- ordered Mg₀.₂₅Cd₀.₇₅Te₀.₇₅Se₀.₂₅ [Pm, no. 6]: r2SCAN (remark: doubtful) static dielectric constant 9.5
- GeP [I4mm, no. 107], with the lattice vectors of SnP: r2SCAN mean distance to the nearest neighbour 2.466 Å, mean distance from the Ge site to its 5 nearest neighbours 2.711 Å
- BiAsS₃ [Pmn2₁, no. 31]: r2SCAN+D3(BJ) (remark: doubtful) electron effective mass 0.60 m_e
- ordered GeS₀.₂Se₀.₄Te₀.₄ [R3m, no. 160], (0001)-plane biaxial strain: +1%: PET-OMat-S (machine-learned potential) lowest optical phonon at the zone centre (negative if imaginary) 33.70 cm⁻¹
- TaW2MoCo2 [Fmm2], on the lattice of TaNb2MoCo2: r2SCAN+rVV10 density of states within about 0.2 eV of the Fermi level 0.845 states/eV per atom
- CsK2As [Fm-3m]: HSE06 calculated band gap 1.56 eV
- RhGe₂ [I4/mcm, no. 140]: PET-OMAD-S (machine-learned potential) elastic constant C44 36.92 GPa, Poisson's ratio (Hill average) 0.336, longitudinal speed of sound in a polycrystal 4.836 km/s, transverse speed of sound in a polycrystal 2.404 km/s, elastic Debye temperature 322.6 K
- Pb₃SnSSe₃ [Cm, no. 8]: RS-DDH+SOC calculated smallest direct gap 0.401 eV
- ordered K₀.₅Na₁.₅N₂Cl [Cm, no. 8]: r2SCAN density of states within about 0.4 eV of the Fermi level 0.423 states/eV per atom, highest zone-centre vibration of the computed cell 1919 cm⁻¹, energy of mixing from K2N2Cl and Na2N2Cl in the C2/m structure 15.22 meV/atom
- Mg3Cd5S5Te3 [P3m1]: PBEsol shear modulus (Hill average) 14.19 GPa, Young's modulus (Hill average) 38.82 GPa, elastic constant C11 69.98 GPa, elastic constant C12 40.47 GPa, elastic constant C13 36.51 GPa, elastic constant C33 74.29 GPa
- Ba₃AlO₅ [I4/mcm, no. 140]: vdW-DF3-opt2 volume 16.9 Å³/atom
- Cd₂SiO₄ [I4̄2d, no. 122], with the lattice vectors of Zn₂SiO₄: r2SCAN mean distance to the nearest neighbour 1.741 Å, mean distance from the Cd site to its 4 nearest neighbours 2.099 Å
- Pt₂CuAl₄ [P4/mmm, no. 123]: r2SCAN formation energy -0.83 eV/atom
- ordered Ba₀.₅Sr₀.₅Cl₂ [P4/nmm, no. 129], m/n superlattice, m = 2, n = 2: PBEsol volume 29.5 Å³/atom
- CaZrO₃ [R3c, no. 161]: PBEsol elastic constant C33 198.4 GPa, elastic constant C44 75.70 GPa, Poisson's ratio (Hill average) 0.289, longitudinal speed of sound in a polycrystal 7.467 km/s, transverse speed of sound in a polycrystal 4.068 km/s, elastic Debye temperature 573.6 K
- Si-III, at p = 4 GPa: GFN1-xTB (tight binding) lowest optical phonon at the zone centre (negative if imaginary) 133.7 cm⁻¹